First-principles data

| Formula | Symmetry | System | Functional | Remark | Substitution energy [eV] |
|---|---|---|---|---|---|
| In4Al3As2Sb5 | Cm, #8 | Cd incorporated on the Al sublattice (next to 4 Sb), substitution level 1/9 | HSE | - | 0.90 |
| Hg4SSe3 | Pmm2, #25 | As incorporated on the Se sublattice (site 1 of 2), substitution level 1/12 | r2SCAN+D4 | - | 1.22 |
| Ni2AgSn4 | R-3m, #166 | Cu incorporated on the Ni sublattice, substitution level 1/8 | PET-OMat-S (machine-learned potential) | - | 0.61 |
| InCuHfSe3 | Cmcm | Pb substituting for In, 1 in 6 | r2SCAN+rVV10 | doubtful: it includes the strain energy of another functional's geometry | 0.58 |
| Bi3SbSeTe5 | R3m, #160 | As incorporated on the Se sublattice, substitution level 1/4 | r2SCAN+rVV10 | doubtful: it includes the strain energy of another functional's geometry | 1.24 |
| Sc2InAlC | P4/mmm, #123 | Sn incorporated on the In sublattice, substitution level 1/6 | r²SCAN | - | -0.22 |
| Sr2CuSi | R3m | K substituting for Sr (site 2 of 2), 1 in 26 | PET-OMAD-S (machine-learned potential) | - | 0.46 |
| Mg4Y5Ag | P4/mmm, #123 | La incorporated on the Y sublattice (site 3 of 3), substitution level 1/20 | r²SCAN | - | 0.11 |